DFT results

Crystal & Symmetry & System & Method & Remark & Result \\
\hline
Ga2NSb & Pmc21 & -2.4% axial strain in the [100] direction & GGA-PBEsol & - & average volume per atom 18.4 Å3/atom \\
NbMo & Cmm2 & - & r²SCAN & - & unit-cell parameter a 3.213 angstrom; unit-cell parameter b 4.584 angstrom; c-axis lattice parameter 13.60 angstrom; D_calc 9.391 g/cm^3; average distance from each atom to its closest neighbor 2.740 angstrom \\
SrCuGe3 & I4mm & - & GGA-PBEsol & - & bulk modulus B0 73 GPa \\
Na2YAgI5Br & P1 & - & GGA-PBEsol & - & lowest zone-center optical phonon frequency (negative if imaginary) 23.09 cm^-1 \\
ordered Sr0.5Ba0.5Br & R-3m & - & r²SCAN-L & - & ΔEf -1.71 eV/atom \\
ZrSn6 & Fm-3m & - & GGA-PBEsol & - & bulk modulus B0 66 GPa \\
CrCu5 & Cmmm & - & r²SCAN & not the ground state & bulk modulus B0 143 GPa \\
TlScF6 & R-3 & at 5 gigapascals & HSE & - & calculated band gap Eg 6.18 eV \\